Calculated properties

[r²SCAN+SOC] Al1 Pt5 Sn1 [#123], neutral Sn-on-Pt antisite defect (SnPt) (12-fold site), pure-element reservoirs, 28-atom supercell (remark: doubtful: it includes the strain energy of another functional's geometry): defect formation energy = 0.3 eV
[rev-vdW-DF2] Mo1 S6 Sn1 W1 [#8] (remark: doubtful: it includes the strain energy of another functional's geometry): enthalpy of formation = -0.6 eV/atom
[hybrid DFT (HSE06)] O4 V1 Zr1 [#13]: calculated HOMO-LUMO gap = 2.366 eV, max. atomic spin moment m_s = 0.835 μ_B
[TASK] Al3 Ni2 Ti1 [#123]: density of states N(E) averaged over approximately E_F ± 0.4 eV = 0.471 states/eV per atom
[r²SCAN+SOC] Ga5 Ir1 Sc3 [#189] (remark: doubtful: it includes the strain energy of another functional's geometry): enthalpy of formation = -0.8 eV/atom
[DFT (r2SCAN)] Sc3As2Se [Immm], (100) surface, 7.6 Å film: specific surface energy = 1.3 J/m²
[TM] In1 Ti3 [#223], neutral Ti-on-In antisite defect (TiIn), 32 atoms per supercell: density of states N(E) averaged over approximately E_F ± 0.4 eV = 1.410 states/eV per atom
[MACE-MPA-0 (machine-learned potential)] Zr4NbZn3 [P4/mmm], Ta substituting for Nb, 1 in 4: ΔE_sub = 0.1 eV